Within AM05, a neutral vacancy on the Pt sublattice (next to 5 Al and 3 Ni) in Pt2NiAl3 in R3m (24-atom cell, from the pure elements) (remark: doubtful: it includes the strain energy of another functional's geometry) is found to have an energy of formation of 2.67 eV.

The neutral Al self-interstitial in In4AlN5 in Cm (30-atom cell, from the pure elements) was studied in r2SCAN+D3(BJ)-ATM, where its energy of formation equals 3.17 eV.

A neutral In vacancy (site 1 of 4) in In4Al3P6As in P1 (28-atom cell, from the pure elements) was studied in TM (remark: doubtful: it includes the strain energy of another functional's geometry), where its energy of formation equals 4.15 eV.

Neutral antisite Pt on the Cu sublattice in PtPd4Cu4 in I4/mmm (27-atom cell, from the pure elements) was studied in r2SCAN+SOC (remark: doubtful: it includes the strain energy of another functional's geometry), where its energy of formation equals 0.10 eV.

A neutral N vacancy (site 1 of 5) in InGa5N5As in Cm (36-atom cell, from the pure elements) was studied in PBEsol, where its energy of formation equals 1.71 eV.

A neutral vacancy on the Pd sublattice in Pd2InO4 in I4_1/a (28-atom cell, from the pure elements) was studied in PET-OMAD-S (machine-learned potential), where its energy of formation equals 3.79 eV.

Within optB88-vdW, a neutral vacancy on the Ta sublattice in ScTaRuIr in F-43m (32-atom cell, from the pure elements) (remark: doubtful: it includes the strain energy of another functional's geometry) is found to have an energy of formation of 0.88 eV.

A neutral Ti-on-Ru antisite in TiRuRhZn in P4mm (32-atom cell, from the pure elements) was studied in r2SCAN, where its energy of formation equals 0.32 eV.

Within LDA, a neutral interstitial H atom in VAu4 in Fmmm (30-atom cell, V-rich) (remark: doubtful: it includes the strain energy of another functional's geometry) is found to have an energy of formation of 0.24 eV.

A neutral vacancy on the Cu sublattice (site 3 of 4) in Cu8In3Sn in P3m1 (36-atom cell, from the pure elements) was studied in PET-OMat-S (machine-learned potential), where its energy of formation equals 0.69 eV.

A neutral vacancy on the Ni sublattice (site 3 of 3) in IrCo6Ni5 in Cmmm (36-atom cell, from the pure elements) was studied in N12 (remark: doubtful: it includes the strain energy of another functional's geometry), where its energy of formation equals 2.13 eV.

Within HSE06, a neutral Mn vacancy in Mn6CN2 in P-31m (27-atom cell, from the pure elements) (remark: doubtful: it includes the strain energy of another functional's geometry) is found to have an energy of formation of 0.91 eV.

Within MACE-MPA-0 (machine-learned potential), a neutral O interstitial in Ga5Al3N4P4 in R3m (48-atom cell, from the pure elements) is found to have an energy of formation of -2.58 eV.

A neutral vacancy on the Si sublattice in SiP in P-3m1 (36-atom cell, P-rich) was studied in r2SCAN+D3(BJ), where its energy of formation equals 2.39 eV.

Within PBEsol, a neutral vacancy on the Al sublattice in Ti4AlSiN2 in P-6m2 (32-atom cell, from the pure elements) is found to have an energy of formation of 3.31 eV.

Within BLYP, a neutral Se vacancy (site 3 of 3) in HgZn5Se3Te3 in P3m1 (36-atom cell, from the pure elements) (remark: doubtful: it includes the strain energy of another functional's geometry) is found to have an energy of formation of 0.68 eV.

A neutral vacancy on the Cu sublattice (6-fold site) in Y3Cu9Al2 in C2/m (28-atom cell, from the pure elements) was studied in PET-MAD-S 1.6 (machine-learned potential), where its energy of formation equals 0.87 eV.

Within r2SCAN, a neutral vacancy on the N sublattice (site 3 of 3) in TaW4N5 in P-6m2 (40-atom cell, from the pure elements) (remark: doubtful) is found to have an energy of formation of -0.22 eV.

Within PBEsol+D3(BJ), neutral antisite S on the Se sublattice (site 1 of 4) in Cd6SSe4Te in Cm (36-atom cell, from the pure elements) (remark: doubtful: it includes the strain energy of another functional's geometry) is found to have an energy of formation of -0.27 eV.

Within r2SCAN+rVV10, neutral antisite In on the Au sublattice in Ba2AuInO4 in P4/mmm (32-atom cell, from the pure elements) is found to have an energy of formation of 0.86 eV.

A neutral interstitial H atom in Nb2RuSi2 in C2/m (30-atom cell, from the pure elements) was studied in r2SCAN, where its energy of formation equals -0.30 eV.

Within PBEsol, a neutral vacancy on the Se sublattice (next to 2 Ti and 1 Zr) in a sheet of ZrTi3Se8 (36-atom cell, from the pure elements) is found to have an energy of formation of 1.97 eV.

Within HSE06, a neutral vacancy on the Si sublattice (site 1 of 3) in Sn4Ge3Si3 in Cm (30-atom cell, from the pure elements) (remark: doubtful: it includes the strain energy of another functional's geometry) is found to have an energy of formation of 2.76 eV.

A neutral vacancy on the Cs sublattice in Cs2MgPb in Cmcm (32-atom cell, from the pure elements) was studied in PBEsol, where its energy of formation equals 1.16 eV.